Relaxed structures from a DFT study of Mg on Al's site at the P core of the 30° Shockley partial in AlP (F-43m)

They can include metastable forms and reference structures, such as a clean host or a free molecule. Learned potentials proposed many of the starting structures, and made any amorphous part.

The defect in the dipole's cell (Al287MgP288, charge -3), relaxed in r2SCAN:
576
Lattice="20.7067 -18.9869 0.9243 19.6401 18.9869 -0.847 0 0 15.4947" pbc="T T T"
P 12.062 9.071 -0.377
Al 14.313 9.854 -0.256
Al 27.748 9.878 -0.291
P 16.594 5.907 -0.216
P 23.325 5.915 -0.173
Al 18.831 6.694 -0.176
Al 25.553 6.704 -0.221
P 18.815 9.068 -0.183
P 25.524 9.069 -0.219
Al 21.053 9.859 -0.172
P 14.341 12.233 -0.225
Al 23.294 13.026 -0.153
P 21.057 12.229 -0.131
Al 16.59 13.021 -0.146
P 16.646 15.394 -0.054
P 23.314 15.392 -0.068
Al 18.895 16.201 -0.026
Al 25.946 -2.76 0.208
Al 12.565 -2.806 0.267
P 30.561 -3.472 0.357
Al 10.371 -6.078 0.466
Al 30.542 -5.87 0.451
P 10.407 -3.769 0.496
P 8.105 -6.763 0.595
Al 5.902 -2.774 0.729
Al 32.831 -2.724 0.794
P 5.904 -0.408 0.975
P 39.753 -0.409 1.045
Al 3.759 0.419 0.99
Al 37.553 0.395 1.099
P 33.002 -0.368 1.184
P 4.071 2.783 1.181
Al 6.375 3.509 1.256
P 6.418 5.901 1.335
Al 33.312 3.615 1.426
P 33.352 5.975 1.472
Al 8.682 6.673 1.48
Al 10.939 9.888 1.538
P 11.017 2.679 1.559
P 31.084 2.921 1.575
P 13.208 5.898 1.623
Al 28.885 6.76 1.606
P 28.874 9.111 1.628
P 9.232 -0.633 1.719
Al 13.249 3.51 1.677
P 26.674 5.924 1.71
Al 15.451 6.688 1.707
P 15.445 9.067 1.693
Al 24.408 9.863 1.726
P 29.006 -0.418 1.845
P 17.799 2.757 1.796
P 24.513 2.758 1.821
Al 20.027 3.543 1.819
Al 26.732 3.554 1.76
P 19.968 5.914 1.767
Al 22.201 6.702 1.763
P 22.175 9.071 1.76
Al 17.689 9.855 1.751
P 17.705 12.23 1.792
P 24.404 12.226 1.766
Al 19.947 13.024 1.815
Al 11.38 0.318 1.876
Al 17.954 0.388 1.941
Al 24.648 0.389 1.93
P 19.987 15.395 1.902
Al 22.226 16.206 1.887
P 15.757 -0.408 1.951
P 22.43 -0.407 1.96
P 18.074 -16.217 2.136
Al 20.309 -15.415 2.102
P 20.334 -3.561 2.095
Al 15.859 -2.772 2.107
Al 22.564 -2.774 2.097
P 20.385 -13.041 2.171
Al 22.63 -12.253 2.179
Al 15.939 -12.237 2.232
P 22.654 -9.878 2.199
Al 18.175 -9.084 2.206
Al 24.903 -9.099 2.243
P 18.156 -6.717 2.186
P 24.894 -6.723 2.209
Al 20.387 -5.929 2.165
P 13.666 -3.609 2.204
P 27.096 -3.557 2.182
Al 29.336 -2.733 2.223
Al 31.062 0.646 2.173
P 15.945 -9.873 2.258
Al 13.693 -5.961 2.26
Al 27.138 -5.929 2.275
P 29.405 -9.914 2.369
Al 11.484 -9.138 2.379
P 11.485 -6.8 2.4
P 31.667 -6.701 2.418
Al 9.255 -2.92 2.373
Al 6.995 -5.964 2.547
Al 33.927 -5.943 2.626
P 7.002 -3.611 2.622
P 33.978 -3.568 2.717
Al 36.248 -2.786 2.817
Al 7.283 0.305 2.838
P 2.655 -0.406 2.894
Al 0.476 0.407 2.939
P 36.452 -0.418 3.023
Al 34.235 0.36 3.115
P 7.546 2.682 3.181
P 34.384 2.752 3.328
P 9.817 5.845 3.437
Al 32.239 6.759 3.43
Al 9.838 3.43 3.451
Al 30.032 3.686 3.548
P 29.994 6.034 3.54
Al 12.059 6.676 3.539
P 12.065 9.074 3.497
Al 14.315 9.86 3.619
Al 27.755 9.891 3.578
P 14.419 2.75 3.657
P 27.856 2.762 3.688
Al 16.652 3.538 3.717
Al 23.385 3.549 3.749
P 16.599 5.914 3.659
P 23.327 5.919 3.7
Al 18.837 6.698 3.698
Al 25.555 6.716 3.65
P 18.82 9.071 3.69
P 25.529 9.082 3.653
Al 21.058 9.864 3.701
P 14.338 12.241 3.651
P 21.067 12.234 3.74
Al 16.589 13.025 3.732
Al 23.304 13.035 3.716
Al 27.968 0.375 3.817
P 21.162 2.756 3.768
P 16.643 15.399 3.83
P 23.34 15.402 3.791
P 12.408 -0.426 3.904
P 19.078 -0.402 3.896
P 25.748 -0.404 3.893
Al 14.603 0.378 3.857
Al 21.293 0.387 3.881
Al 18.895 16.203 3.856
P 21.411 -16.207 4.031
Al 23.669 -15.413 4.044
Al 19.197 -2.769 4.02
Al 16.966 -15.427 4.088
P 23.745 -13.037 4.117
Al 19.272 -12.254 4.117
P 19.292 -9.881 4.139
Al 21.53 -9.092 4.134
P 21.518 -6.72 4.109
Al 17.029 -5.926 4.124
Al 23.757 -5.935 4.131
P 16.979 -3.561 4.057
P 23.705 -3.565 4.054
Al 12.523 -2.788 4.112
Al 25.941 -2.765 4.088
P 17.039 -13.051 4.154
Al 26.008 -12.275 4.182
P 26.035 -9.887 4.19
Al 14.827 -9.087 4.207
P 14.808 -6.727 4.2
P 28.298 -6.702 4.234
P 30.571 -3.463 4.226
P 12.599 -9.873 4.314
Al 28.287 -9.095 4.284
Al 10.355 -5.982 4.325
Al 30.544 -5.867 4.322
P 10.34 -3.642 4.324
P 8.111 -6.743 4.463
Al 5.936 -2.761 4.592
Al 32.863 -2.754 4.659
P 6.009 -0.393 4.731
Al 3.831 0.406 4.8
Al 31.122 0.646 4.766
P 39.736 -0.408 4.951
Al 37.525 0.392 5.001
P 4.094 2.776 5.038
P 33.183 -0.432 5.082
Al 6.397 3.5 5.108
P 6.427 5.896 5.191
Al 33.333 3.621 5.29
P 33.361 5.98 5.343
Al 8.689 6.665 5.346
Al 10.941 9.889 5.412
P 11.022 2.71 5.455
P 31.125 2.902 5.461
P 13.214 5.91 5.502
Al 28.883 6.785 5.491
P 28.871 9.139 5.508
P 9.119 -0.536 5.602
Al 13.255 3.525 5.568
Al 26.725 3.565 5.611
P 19.971 5.916 5.642
P 26.674 5.937 5.58
Al 15.458 6.695 5.584
Al 22.204 6.706 5.637
P 15.451 9.074 5.565
P 22.179 9.075 5.634
Al 17.696 9.861 5.625
Al 24.412 9.871 5.601
P 24.408 12.235 5.639
P 17.8 2.759 5.676
P 24.508 2.763 5.689
Al 20.031 3.543 5.696
P 17.717 12.235 5.663
Al 19.961 13.031 5.686
P 15.715 -0.398 5.832
P 22.417 -0.408 5.83
P 29.181 -0.355 5.752
Al 11.226 0.343 5.805
Al 17.932 0.389 5.813
Al 24.625 0.393 5.808
P 20.016 15.403 5.771
Al 22.264 16.213 5.754
P 18.068 -16.219 6.012
Al 20.307 -15.418 5.978
P 20.385 -13.043 6.047
Al 20.388 -5.93 6.038
P 20.333 -3.563 5.967
Al 15.835 -2.765 5.98
Al 22.561 -2.774 5.971
Al 22.63 -12.252 6.055
Al 15.946 -12.237 6.105
P 15.95 -9.874 6.13
P 22.657 -9.876 6.074
Al 18.178 -9.085 6.08
Al 24.905 -9.092 6.113
P 18.159 -6.718 6.058
P 24.903 -6.714 6.081
Al 13.672 -5.922 6.132
Al 27.148 -5.913 6.146
P 13.622 -3.56 6.073
P 27.121 -3.535 6.053
Al 29.365 -2.697 6.096
P 29.408 -9.919 6.237
Al 9.212 -2.754 6.241
Al 11.468 -9.072 6.257
P 11.447 -6.712 6.281
P 31.665 -6.701 6.291
Al 6.998 -5.948 6.418
Al 33.924 -5.942 6.509
P 7.007 -3.6 6.491
P 33.969 -3.567 6.613
Al 36.237 -2.78 6.7
Al 7.274 0.365 6.66
P 2.76 -0.398 6.753
Al 0.552 0.4 6.803
P 36.413 -0.409 6.933
Al 34.199 0.413 7.047
P 7.53 2.729 7.061
P 34.39 2.784 7.211
Al 9.828 3.452 7.338
P 9.815 5.863 7.314
Al 32.235 6.762 7.293
Al 30.007 3.642 7.396
P 29.999 6.003 7.402
Al 12.06 6.683 7.419
P 12.068 9.079 7.372
P 14.417 2.756 7.54
P 16.6 5.917 7.535
Al 25.558 6.72 7.526
P 25.533 9.09 7.529
Al 14.319 9.859 7.493
Al 27.755 9.916 7.457
P 14.348 12.238 7.522
Al 27.985 0.42 7.635
P 21.169 2.759 7.644
P 27.824 2.785 7.551
Al 16.652 3.54 7.597
Al 23.393 3.553 7.625
P 23.33 5.924 7.575
Al 18.839 6.702 7.573
P 18.824 9.077 7.564
Al 21.063 9.87 7.575
P 21.076 12.242 7.615
Al 16.598 13.025 7.602
Al 23.315 13.044 7.593
P 25.769 -0.395 7.74
P 16.66 15.398 7.694
P 23.361 15.414 7.674
Al 18.913 16.203 7.722
P 12.338 -0.399 7.793
P 19.087 -0.403 7.75
Al 14.556 0.385 7.753
Al 21.298 0.389 7.751
P 21.429 -16.21 7.898
Al 23.687 -15.421 7.905
P 16.972 -3.563 7.917
P 23.712 -3.56 7.924
Al 19.193 -2.77 7.888
Al 16.977 -15.42 7.968
P 17.044 -13.045 8.029
P 23.752 -13.043 7.986
Al 19.277 -12.252 7.992
Al 26.012 -12.272 8.04
P 19.297 -9.879 8.012
Al 21.534 -9.09 8.008
P 21.521 -6.718 7.981
Al 17.026 -5.928 7.99
Al 23.761 -5.931 8.004
Al 12.484 -2.755 8.009
Al 25.949 -2.758 7.955
P 26.035 -9.885 8.056
Al 14.823 -9.086 8.071
Al 28.286 -9.091 8.148
P 14.803 -6.727 8.053
P 28.295 -6.7 8.104
P 30.561 -3.472 8.103
P 12.59 -9.862 8.171
Al 10.32 -5.876 8.224
Al 30.542 -5.869 8.196
P 10.263 -3.508 8.243
P 8.106 -6.716 8.343
Al 5.968 -2.762 8.47
Al 32.831 -2.725 8.542
P 6.144 -0.394 8.623
Al 3.93 0.4 8.688
P 39.784 -0.409 8.802
P 32.997 -0.369 8.933
Al 37.575 0.393 8.853
P 4.1 2.778 8.912
Al 6.38 3.545 8.98
P 6.422 5.931 9.062
Al 33.311 3.616 9.17
P 33.354 5.976 9.209
Al 8.682 6.7 9.212
P 10.997 2.704 9.334
P 31.084 2.922 9.321
Al 10.943 9.898 9.286
P 13.209 5.905 9.379
Al 28.887 6.777 9.351
P 15.45 9.073 9.441
P 28.873 9.133 9.372
Al 13.239 3.514 9.45
Al 26.734 3.561 9.506
P 19.973 5.92 9.515
P 26.678 5.934 9.455
Al 15.453 6.693 9.46
Al 22.205 6.71 9.511
P 22.181 9.08 9.508
Al 17.695 9.862 9.499
Al 24.415 9.877 9.475
P 17.716 12.237 9.539
P 24.415 12.243 9.518
P 29.003 -0.418 9.592
P 17.806 2.762 9.55
P 24.515 2.762 9.567
Al 20.032 3.548 9.569
Al 19.96 13.033 9.56
P 20.015 15.406 9.647
Al 22.264 16.216 9.63
P 15.764 -0.403 9.666
P 22.431 -0.405 9.699
Al 17.959 0.391 9.666
Al 24.65 0.392 9.674
Al 20.323 -15.42 9.848
P 20.334 -3.56 9.835
Al 15.833 -2.768 9.844
Al 22.564 -2.772 9.841
Al 11.24 0.34 9.777
P 18.085 -16.218 9.884
P 20.392 -13.045 9.919
Al 22.637 -12.256 9.926
P 22.658 -9.881 9.947
P 18.158 -6.717 9.926
Al 20.388 -5.928 9.909
P 13.628 -3.589 9.922
P 27.097 -3.557 9.929
Al 31.058 0.648 9.92
Al 15.941 -12.237 9.976
P 15.948 -9.873 9.996
Al 18.177 -9.084 9.95
Al 24.905 -9.1 9.986
P 24.896 -6.723 9.955
Al 13.677 -5.937 9.992
Al 27.14 -5.929 10.021
Al 29.336 -2.732 9.97
P 29.406 -9.893 10.106
Al 11.464 -9.065 10.115
P 11.442 -6.703 10.135
P 31.67 -6.694 10.164
Al 7.006 -5.934 10.306
Al 9.243 -2.727 10.302
Al 33.93 -5.939 10.373
P 7.025 -3.582 10.39
P 33.982 -3.565 10.463
Al 36.253 -2.784 10.561
P 2.778 -0.394 10.614
Al 7.255 0.401 10.62
Al 0.562 0.399 10.671
P 36.454 -0.416 10.765
P 9.347 -0.478 10.856
Al 34.237 0.362 10.859
P 7.497 2.774 10.926
P 34.387 2.753 11.07
Al 9.802 3.499 11.205
P 9.801 5.901 11.169
Al 32.238 6.761 11.158
P 12.068 9.083 11.245
Al 30.031 3.687 11.292
P 29.993 6.035 11.281
Al 12.056 6.686 11.292
Al 27.758 9.897 11.328
P 14.423 2.745 11.411
P 27.855 2.762 11.433
P 16.601 5.918 11.409
P 23.329 5.921 11.446
Al 18.838 6.701 11.446
Al 25.557 6.719 11.397
P 18.821 9.075 11.437
P 25.531 9.085 11.401
Al 14.317 9.865 11.367
Al 21.059 9.867 11.448
P 14.342 12.246 11.397
P 21.166 2.757 11.515
Al 16.647 3.542 11.469
Al 23.388 3.55 11.496
P 21.069 12.238 11.489
Al 16.593 13.028 11.477
Al 23.306 13.038 11.468
P 12.535 -0.448 11.603
P 19.086 -0.401 11.625
P 25.745 -0.405 11.639
Al 14.664 0.369 11.608
Al 21.298 0.387 11.62
Al 27.965 0.374 11.562
P 16.648 15.402 11.573
P 23.342 15.408 11.554
Al 18.902 16.205 11.594
P 21.431 -16.211 11.775
Al 16.971 -15.427 11.832
Al 23.688 -15.423 11.782
P 16.978 -3.563 11.782
P 23.704 -3.566 11.799
Al 19.195 -2.768 11.757
Al 25.941 -2.766 11.835
P 17.041 -13.05 11.898
P 23.755 -13.044 11.861
Al 19.276 -12.255 11.862
Al 26.013 -12.266 11.923
P 19.294 -9.881 11.884
P 26.036 -9.881 11.936
Al 14.827 -9.086 11.941
Al 21.532 -9.092 11.88
P 14.808 -6.728 11.921
P 21.517 -6.72 11.854
Al 17.028 -5.927 11.859
Al 23.758 -5.936 11.878
Al 12.538 -2.763 11.873
P 12.598 -9.872 12.022
Al 28.289 -9.091 12.03
P 28.299 -6.698 11.981
P 30.572 -3.461 11.973
Al 10.353 -5.946 12.125
Al 30.546 -5.864 12.07
P 8.115 -6.737 12.219
P 10.334 -3.601 12.197
Al 5.943 -2.768 12.351
Al 32.864 -2.752 12.404
P 6.072 -0.396 12.534
Al 31.119 0.647 12.511
Al 3.877 0.403 12.589
P 39.756 -0.404 12.664
Al 37.54 0.393 12.731
P 33.181 -0.43 12.825
P 4.086 2.778 12.798
Al 6.368 3.541 12.864
P 6.42 5.926 12.948
Al 33.333 3.621 13.029
P 10.947 2.747 13.149
P 33.36 5.979 13.076
Al 8.687 6.681 13.099
P 31.125 2.902 13.206
P 13.206 5.89 13.246
Al 28.881 6.771 13.236
Al 10.941 9.894 13.16
Al 13.193 3.488 13.3
P 26.671 5.929 13.326
Al 15.444 6.687 13.33
P 15.446 9.068 13.312
P 28.872 9.121 13.252
Al 24.404 9.855 13.349
Mg 10.975 0.227 13.436
P 17.806 2.757 13.421
P 24.506 2.759 13.437
Al 20.031 3.543 13.443
Al 26.724 3.558 13.357
P 19.97 5.914 13.389
Al 22.201 6.7 13.384
P 22.171 9.068 13.381
Al 17.69 9.856 13.372
P 17.71 12.23 13.41
P 24.392 12.215 13.392
Al 19.952 13.027 13.433
P 29.179 -0.356 13.498
P 19.998 15.399 13.519
Al 22.24 16.211 13.506
P 15.784 -0.412 13.572
P 22.411 -0.409 13.578
Al 17.972 0.388 13.559
Al 24.621 0.389 13.555
Al 20.314 -15.419 13.72
P 20.329 -3.561 13.709
Al 15.859 -2.775 13.721
Al 22.558 -2.775 13.716
P 18.073 -16.217 13.756
P 20.388 -13.044 13.791
Al 22.634 -12.254 13.798
Al 15.945 -12.235 13.847
P 22.658 -9.877 13.82
Al 18.176 -9.083 13.823
P 18.155 -6.716 13.8
P 24.902 -6.716 13.83
Al 20.385 -5.929 13.783
P 13.661 -3.596 13.803
P 27.12 -3.537 13.801
Al 29.365 -2.697 13.844
P 15.947 -9.872 13.87
Al 24.907 -9.095 13.864
Al 13.695 -5.948 13.871
Al 27.148 -5.915 13.896
P 29.407 -9.907 13.989
Al 11.483 -9.133 13.985
P 11.488 -6.795 14
P 31.666 -6.697 14.039
Al 6.982 -5.985 14.173
Al 9.196 -2.894 14.208
Al 33.925 -5.94 14.255
P 6.966 -3.642 14.265
P 33.969 -3.565 14.358
Al 36.237 -2.778 14.442
P 2.718 -0.399 14.493
Al 0.522 0.403 14.538
Al 7.055 0.368 14.581
P 36.414 -0.406 14.663
Al 34.199 0.416 14.786
P 7.482 2.728 14.809
P 9.097 -0.642 14.965
P 34.387 2.788 14.956
Al 9.808 3.437 15.047
Al 32.241 6.737 15.038
Al 30.006 3.635 15.143
P 9.799 5.855 15.069
P 29.999 5.993 15.148
Al 12.049 6.671 15.156
P 14.407 2.727 15.266
P 27.822 2.78 15.298
Al 16.635 3.528 15.333
Al 27.983 0.416 15.383
P 21.168 2.755 15.391
Al 23.391 3.546 15.373
P 12.465 -0.496 15.487
P 19.091 -0.404 15.517
P 25.766 -0.398 15.489
Al 14.607 0.346 15.479
Al 21.299 0.386 15.507
P 21.418 -16.209 15.65
Al 19.2 -2.771 15.638
Al 16.975 -15.417 15.711
Al 23.675 -15.416 15.661
P 23.749 -13.04 15.736
Al 19.274 -12.25 15.736
P 21.517 -6.717 15.728
Al 17.032 -5.931 15.741
P 16.985 -3.567 15.669
P 23.708 -3.561 15.672
P 17.04 -13.042 15.774
Al 26.011 -12.275 15.806
P 19.292 -9.877 15.758
P 26.035 -9.888 15.814
Al 14.826 -9.095 15.82
Al 21.531 -9.089 15.753
P 14.812 -6.736 15.806
Al 23.758 -5.932 15.752
P 12.601 -9.897 15.913
Al 28.286 -9.095 15.905
P 28.295 -6.703 15.856
